Computed values

When unstrained Fe (Im-3m) is measured, the band gap is 0 eV (a metal, no gap). LDA predicts that ε-iron (+0.75% biaxial strain in the (10-10) plane) (remark: doubtful) has a calculated E_gap of 0.00 eV.

SevenNet-0 (machine-learned potential) gives AuCuSn₈ (C222) an atomic volume of 25.5 A^3/atom.

PBE predicts that B4PN3 (P-43m) (remark: without LO-TO splitting) has a top zone-centre optical mode of 1153 1/cm.

r²SCAN predicts that TaNbRe2 (P2/m) has a density of electronic states g(E) within roughly 0.2 eV on either side of the Fermi level of 0.502 states/eV per atom and an average electron speed at the Fermi level of 6.638 10⁵ m/s.

PBEsol predicts that AgCrO₂ (silver chromite) (C2/m) (-1% biaxial strain in the (100) plane) (remark: doubtful) has a hole eff. mass (directional harmonic avg.) of 0.922 m₀.

LAK gives L11 PtCu (R-3m) (at 12 GPa) a density of electronic states g(E) within roughly 0.2 eV on either side of the Fermi level of 0.368 states/eV per atom, an average electron speed at the Fermi level of 8.409 10⁵ m/s and a ΔH relative to the CsCl structure type of -48.73 meV atom⁻¹.

PBEsol gives HfSn₃O₈ (Pmmm) a calculated density of 8.405 g/cm^3, a mean nearest-neighbour distance of 2.184 angstrom, an a-axis lattice constant of 3.547 angstrom, a length of lattice vector b of 5.078 angstrom, a c-axis lattice parameter of 7.269 angstrom and a mean distance between the tin site and the 8 closest atoms of 2.201 angstrom.

PBEsol gives W₂Mo₅ (C2/m) (at 2.5 GPa) a density of electronic states g(E) within roughly 0.2 eV on either side of the Fermi level of 0.564 states/eV per atom.

PET-OMat-S (machine-learned potential) gives IrCo2NiCu4 (P4/mmm) a lowest optical-branch frequency at the BZ center (negative for an imaginary mode) of 89.45 1/cm.

LDA gives WTiSi (Cmcm) a formation enthalpy of -0.17 eV per atom.

PBE gives Ta₃NbO₁₀ (Pmm2) a calculated E_gap of 1.79 eV.

MACE-MPA-0 (machine-learned potential) gives Ta₂W (Fmmm) a formation enthalpy of -0.05 eV per atom.